DFT results

compound	space group	system	theory	remark	result
InGa$_5$As$_5$Sb	No. 6	neutral vacancy on the gallium sublattice (site 2 of 5), 24-atom cell	r²SCAN	-	average outward breathing displacement of the defect's nearest neighbours -0.125 Å; maximum host-atom displacement 0.181 Å
Sr$_2$Zn$_3$Ga$_5$	No. 115	neutral vacancy on the gallium sublattice (site 4 of 4), 30-atom cell	r²SCAN	-	average outward breathing displacement of the defect's nearest neighbours -0.063 Å; maximum host-atom displacement 0.387 Å
In$_3$P$_2$As	No. 6	neutral indium-on-arsenic antisite (site 2 of 2), 24-atom cell	r²SCAN	-	average outward breathing displacement of the defect's nearest neighbours 0.117 Å; maximum host-atom displacement 0.150 Å
HfZr$_4$Se$_7$Te$_3$	No. 156	neutral vacancy on the selenium sublattice (site 2 of 7), 45-atom cell	r²SCAN+D3(BJ)	-	average outward breathing displacement of the defect's nearest neighbours 0.366 Å; maximum host-atom displacement 0.390 Å
RuCo$_2$CuAl$_4$	No. 166	neutral vacancy on the copper sublattice, 32-atom cell	r²SCAN	-	average outward breathing displacement of the defect's nearest neighbours -0.125 Å; maximum host-atom displacement 0.138 Å
Mg$_3$Pb$_3$S$_4$Se$_2$	No. 5	neutral selenium-on-sulfur antisite (3-fold site), 36-atom cell	r²SCAN	doubtful: a label or description may not fit the structure that was computed	average outward breathing displacement of the defect's nearest neighbours 0.150 Å
SrCuP	No. 187	neutral vacancy on the phosphorus sublattice, 24-atom cell	r²SCAN	-	average outward breathing displacement of the defect's nearest neighbours 0.320 Å; maximum host-atom displacement 0.320 Å
Cd7SSe2Te4	Cm	neutral Cd vacancy (site 3 of 7), 28-atom cell	r²SCAN	-	average outward breathing displacement of the defect's nearest neighbours -0.201 Å; maximum host-atom displacement 0.390 Å
Ag$_4$Zn$_2$Al	No. 65	neutral vacancy on the zinc sublattice, 28-atom cell	r²SCAN	-	average outward breathing displacement of the defect's nearest neighbours -0.069 Å; maximum host-atom displacement 0.150 Å
PtNi3Al4	I4/mmm	neutral Al vacancy, 32-atom cell	r²SCAN	-	average outward breathing displacement of the defect's nearest neighbours -0.022 Å; maximum host-atom displacement 0.079 Å
zinc-blende BePo	F-43m	neutral Po-on-Be antisite, 32-atom cell	r²SCAN	-	average outward breathing displacement of the defect's nearest neighbours 0.538 Å; maximum host-atom displacement 0.538 Å
In$_5$Al$_3$PSb$_7$	No. 6	neutral vacancy on the indium sublattice (site 5 of 5), 32-atom cell	r²SCAN	-	average outward breathing displacement of the defect's nearest neighbours -0.370 Å; maximum host-atom displacement 0.414 Å
Co$_3$Sn$_4$	No. 166	neutral vacancy on the cobalt sublattice (next to 1 Co and 7 Sn), 28-atom cell	r²SCAN	-	average outward breathing displacement of the defect's nearest neighbours -0.024 Å; maximum host-atom displacement 0.114 Å
Y6Si2SbTe3	P-1	neutral Te vacancy (site 2 of 2), 36-atom cell	r²SCAN	-	average outward breathing displacement of the defect's nearest neighbours 0.005 Å; maximum host-atom displacement 0.038 Å
La$_2$PAs	No. 123	neutral vacancy on the arsenic sublattice, 32-atom cell	GGA-PBEsol	-	average outward breathing displacement of the defect's nearest neighbours 0.062 Å; maximum host-atom displacement 0.065 Å
RuPtAgAl	No. 216	neutral vacancy on the platinum sublattice, 32-atom cell	r²SCAN	-	average outward breathing displacement of the defect's nearest neighbours -0.147 Å; maximum host-atom displacement 0.351 Å